Sc3AlC (scandium aluminum carbide) in No. 65, lattice fixed to that of Sc3AlO by DFT-r2SCAN => mean distance to the closest neighbouring atom 2.358 Å, average distance from the C site to its 6 nearest neighbors 2.197 Å
KBe2BO3F2 in R32, -2.25% biaxial strain in the (10-10) plane, other dimensions held by DFT-r2SCAN => mean distance to the closest neighbouring atom 1.576 Å, min. F–1NN distance 1.516 Å, maximum first-shell F–neighbour separation r_max 1.516 Å
intermetallic Li2Ga in No. 63, +2% [010] uniaxial strain, lateral dimensions fixed by DFT-r2SCAN => mean distance to the closest neighbouring atom 2.651 Å, min. Ga–1NN distance 2.593 Å, maximum first-shell Ga–neighbour separation r_max 3.240 Å
La2LiZnSi2 (lanthanum lithium zinc silicide) in No. 187, lattice fixed to that of La2CuZnSi2 by DFT-r2SCAN => mean distance to the closest neighbouring atom 2.682 Å, average distance from the Li site to its 3 nearest neighbors 2.422 Å
rock-salt scandium monoselenide, (001)-plane biaxial strain: +2%, cell clamped out of plane by DFT-r2SCAN => mean distance to the closest neighbouring atom 2.730 Å, min. Sc–1NN distance 2.730 Å, maximum first-shell Sc–neighbour separation r_max 2.785 Å
GaSb3As4 in P-3m1, on the lattice of GaAl3As4 by DFT-PBEsol => mean distance to the closest neighbouring atom 2.609 Å, average distance from the Sb site to its 6 nearest neighbors 2.682 Å
InGaBP3 in No. 186, (0001)-plane biaxial strain: -3%, cell clamped out of plane by DFT-r2SCAN => mean distance to the closest neighbouring atom 2.181 Å, min. Ga–1NN distance 2.277 Å, maximum first-shell Ga–neighbour separation r_max 2.280 Å
intermetallic CaAu2 in No. 74, lattice fixed to that of CaZn2 by DFT-r2SCAN => mean distance to the closest neighbouring atom 2.750 Å, average distance from the Au site to its 4 nearest neighbors 2.664 Å